With r2SCAN, we obtain for the europium yttrium phosphide Eu2Y3P4 in #166 a D_calc of 4.88 g cm⁻³, a decomposition energy ΔEd (compound minus competing phases) of 30 meV per atom, a cohesive energy of 4.96 eV per atom and a D(EF) of 0.52 per eV per atom.
With spin-polarised G₀W₀@HSE06, we obtain for the cadmium nickel oxide Cd2Ni3O5 in #166 (start: HSE06) a separation between the conduction band edge and the lowest unoccupied d level in G₀W₀ starting from HSE06 of 2.96 eV.